Calculated properties

Task: estimate the B2GP-PLYP-D3(BJ)//ωB97X-D3(BJ) result for the reaction MoCl4(NH2)(g) → MoCl4(g) + NH2(g) (remark: not checked against measurements).
Answer: BDE at 0 K 2.30 eV

Q: What does CCSD(T)//ωB97X-D3(BJ) give for the gas-phase dissociation PtCl(CO)2 → Pt(CO)2 + Cl (remark: not checked against measurements)?
A: The BDE at 0 K is 1.95 eV.

Task: estimate the r²SCAN-D4//ωB97X-D3(BJ) result for the reaction Mo(OAc)2(g) → Mo(OAc)(g) + OAc(g) (remark: not checked against measurements).
Answer: BDE at 0 K 5.10 eV

Q: What does ωB97M-V//ωB97X-D3(BJ) give for the gas-phase dissociation SnH2(PMe3) → SnH(PMe3) + H (remark: not checked against measurements)?
A: The BDE at 0 K is 2.72 eV.

Task: estimate the ωB97M-V//ωB97X-D3(BJ) result for the gas-phase dissociation SiF3(NCO) → SiF3 + NCO (remark: not checked against measurements).
Answer: BDE at 0 K 5.52 eV

Task: estimate the PBE0-D3(BJ)//ωB97X-D3(BJ) result for the fragmentation of BiO into bismuth and oxygen atoms in the vapor phase (remark: not checked against measurements).
Answer: BDE at 0 K 3.47 eV

Q: What does CCSD(T)//ωB97X-D3(BJ) give for the removal of one hydrogen atom from an isolated GeH3 molecule to leave GeH2 (remark: not checked against measurements)?
A: The BDE at 0 K is 2.44 eV.

Task: estimate the ωB97M-V//ωB97X-D3(BJ) result for the removal of one chlorine atom from an isolated WHCl molecule to leave WH (remark: not checked against measurements).
Answer: BDE at 0 K 4.44 eV